Simulation summary

- V3MoN4 (P-6m2), (40-41) surface: r2SCAN meta-GGA surface energy γ 2.95 J/m²
- V6GaAs (Pm-3): r2SCAN+rVV10 cell volume per atom 13.2 Å³/atom
- KV3Si2O9 (P6_3/mmc): r2SCAN+U total magnetic moment per atom 0.00 μB/atom
- barium magnesium tungstate (Fm-3m), temperature: 300, mass of: Mg, mass: 55.9: Boltzmann equation in PET-MAD, on a structure that the potential relaxed and DFT didn't, with Mg's mass set to 55.9 mean phonon thermal conductivity at 300 K from ML-potential Boltzmann transport with mass substitution on one element 6.62 W m⁻¹ K⁻¹, phonon thermal conductivity κ_ph in the best heat-conducting direction at 300 K with the mass of one atomic species altered (Boltzmann transport, machine learning interatomic potential) 6.62 W m⁻¹ K⁻¹, smallest eigenvalue of κ_lat (MLIP, phonon BTE, T = 300 K, one element's mass altered) 6.62 W m⁻¹ K⁻¹, ratio of maximum to minimum directional lattice thermal conductivity at 300 K from the Boltzmann transport equation with a machine learning potential and a modified atomic mass for one element 1.00, mean lattice thermal conductivity κ_l at 300 K from Boltzmann transport using an ML potential, with all elements monoisotopic and one assigned a different mass 6.71 W m⁻¹ K⁻¹, MLIP-BTE average phonon linewidth normalized by frequency at 300 K with mass substitution on one element 1.39 %
- Cd3I5Cl (P31m): rev-vdW-DF2 formation energy per atom -0.67 eV atom⁻¹
- KMgBi (P4/nmm): r2SCAN+rVV10 elastic shear modulus 15 GPa, Young's modulus E 37 GPa
- TiMo2 (P-3m1), (10-12) surface: r2SCAN+rVV10 work function φ 3.90 eV
- NiAs2O4 (P4_2/mbc): r2SCAN+U, with HSE06's ε∞ low-frequency dielectric constant 8.1
- SrCu9Au4 (P-31m): r2SCAN meta-GGA total magnetic moment per atom 0.00 μB/atom
- Y2AlGe2 (Immm): r2SCAN, with independent particles k (film, λ = 365 nm) 2.62, index of refraction of the film at 365 nm 2.74
- gadolinium pyrosilicate (Fd-3m): HSE06 hybrid DFT calculated E_g^dir 6.09 eV, calculated fundamental gap including spin–orbit effects 6.00 eV
- Ca2MgPd3 (R-3m), (11-23) surface: r2SCAN meta-GGA surface energy γ 0.98 J/m²